compound; system; functional; remark; result
bare RuAl(110); "Cl atom (in Cl4Ta; bonded to Ta, and to Ru of the surface) of reacted TaCl5 (split into Cl4Ta (on Al and Ru) and Cl (on Al and Ru)), coverage 1.00 per nm²"; PBEsol ΔSCF on r2SCAN+rVV10 geometries; "not checked against measurements; other products may be lower"; ΔEB(Cl 2p3/2) + Φ(adsorbate-free surface), relative to the average over 5 Cl bonded to Ta in gaseous TaCl5 -2.27 eV
F/a-HfO2 at 6.7 F atoms nm⁻²; Cl atom (bonded to Ti, and to 2 Hf of the surface) of intact adsorbed TiCl4, θ = 0.84 nm⁻²; HSE06 ΔSCF on r2SCAN+rVV10 geometries; "not checked against measurements; one small patch, and a learned potential made the glass; the surface is metastable, as it has a lower form; a bond of the surface opens"; Cl 2p3/2 BE shift (reference: Cl attached to Ti in TiCl4 vapor) -1.35 eV